TiSTe (space group P-6m2) / rVV10 / heat of formation -0.86 eV per atom
TiNi2Si2 (space group P4/mbm) / DFT (PBEsol) (remark: without LO-TO splitting) / highest optical phonon frequency at Γ 395 1/cm
L21 TiMn2Si / mBEEF (remark: doubtful) / cell volume per atom 11.7 Å³ per atom
ZrWN2 (space group P-6m2) / r²SCAN+SOC / cell volume per atom 12.8 Å³ per atom
GaSBr (space group C2/m), at the lattice parameters of AlSBr / r²SCAN+D3(BJ) (remark: without LO-TO splitting) / highest optical phonon frequency at Γ 365 1/cm
ordered GaTe0.5S0.5 (space group R3m) / hybrid DFT (HSE06) (remark: without LO-TO splitting) / highest optical phonon frequency at Γ 214 1/cm
Sc2Sn (space group I4/mmm) / hybrid DFT (HSE06) / calculated band gap 0.00 eV
SrCr2Sb2 (space group P-3m1) / hybrid DFT (HSE06) / mean density of states in a window of roughly ±0.2 eV centred on EF 0.227 states/eV per atom / spin polarization P close to the Fermi level 100 % / Hill-averaged shear modulus GH 20.80 GPa / isotropic Young's modulus in the Voigt–Reuss–Hill (VRH) scheme 54.26 GPa / elastic tensor component C11 76.20 GPa / elastic tensor component C12 36.61 GPa
wurtzite-derived ZnSiN2 / HSE12s / calculated band gap 5.11 eV
B2 CoAl (space group Pm-3m), +1.2% shear strain between [110] and [001] / vdW-DF-cx / mean density of states in a window of roughly ±0.2 eV centred on EF 0.495 states/eV per atom / average band velocity magnitude at EF 3.064 10⁵ m/s / strain energy per atom 0.767 meV atom⁻¹ / tangential stress 1.805 GPa
YInGe2O7 (space group C2) / DFT (PBEsol) / directional harmonic mean hole mass ⟨1/mh*⟩⁻¹ 1.375 m0 / Hill-averaged shear modulus GH 41.65 GPa / isotropic Young's modulus in the Voigt–Reuss–Hill (VRH) scheme 112.6 GPa / highest Γ-point phonon frequency of the simulation cell 882.5 1/cm / νH 0.352 / polycrystalline longitudinal sound velocity 5.925 km/s
PdIn (space group P6/mmm) / hybrid DFT (HSE06) / mean density of states in a window of roughly ±0.2 eV centred on EF 0.377 states/eV per atom